DFT-PBEsol run on Au4PdSn3 (Pmm2, No. 25) finished: density of electronic states g(E) within roughly 0.2 eV on either side of the Fermi level = 0.418 states/eV per atom
DFT-PBEsol run on NaLaO2 (R3m) (remark: without LO-TO splitting) finished: highest Γ-point phonon frequency = 420 1/cm
MN12-SX run on Ir3Li (P4/mmm), on the lattice of Ir3Zn finished: computed E_gap = 0.00 eV
hybrid DFT (HSE06) run on LaPdSiN (P4/nmm) finished: wavenumber of the lowest-lying optical phonon at the Brillouin zone centre (negative if imaginary) = 105.8 1/cm
PET-OMAD-S (machine-learned potential) run on TaNbSi2P2 (P4mm) finished: Voigt–Reuss–Hill shear modulus = 111.0 GPa, VRH-averaged elastic modulus E = 273.5 GPa, C11 = 283.9 GPa, C12 = 112.9 GPa, C13 = 93.85 GPa, C33 = 368.6 GPa
DFT-PBEsol run on Cs2Na2PoTe (Imma, No. 74) finished: compression modulus = 15 GPa
MACE-MPA-0 (machine-learned potential) run on Sr2Bi2O7 (Imma, No. 74), (010) biaxial strain, ε = +1% finished: energy relative to the unstrained structure = 1.586 meV atom⁻¹, ⟨σ∥⟩ (tension positive) = 1.585 GPa
r²SCAN+SOC run on Zr2MoAu (Fm-3m, No. 225), fixed Ti2MoAu cell finished: density of electronic states g(E) within roughly 0.2 eV on either side of the Fermi level = 0.664 states/eV per atom, mean Fermi velocity ⟨vF⟩ = 4.443 10⁵ m/s
DFT (r2SCAN) run on CsRbN3I (P4212) finished: calculated density = 3.729 g cm⁻³, average distance from each atom to its closest neighbor = 2.300 Å, a-axis length = 6.437 Å, c lattice constant = 8.325 Å, average distance between Rb and its 4 nearest neighbours = 3.168 Å, average distance between Cs and its 4 nearest neighbours = 3.239 Å
DFT-PBEsol run on Mg2Hg2S2SeTe (Cm, No. 8) finished: compression modulus = 48 GPa
DFT-PBEsol run on CuGa3As2Se2 (P-4m2, No. 115) finished: compression modulus = 69 GPa
hybrid DFT (HSE06) run on Au6As2O6SeS (R3, No. 146), fixed Ag6As2O6SeS cell finished: computed lowest direct bandgap = 2.162 eV